Calculated properties

| formula | space group | case | method | remark | result |
|---|---|---|---|---|---|
| La$_{3}$InO$_{6}$ | Cmc2$_{1}$ | iron replacing indium, 1 in every 4 substituted | PBEsol | - | cell spin magnetic moment 5 μB; max. atomic spin moment m$_{s}$ 3.565 μB |
| ordered Hf$_{0.75}$Ti$_{0.25}$Bi | Pmmn | atomically thin sheet, 2 ML | r²SCAN+SOC | doubtful | density of states within about 0.2 eV of the Fermi energy 0.632 states/eV per atom |